Computed values

vdW-DF2 predicts that N adatom on clean Re(0001) (coverage of 0.95 nm⁻²) has a d_min(N_ads-Re_surf) of 1.99 Å.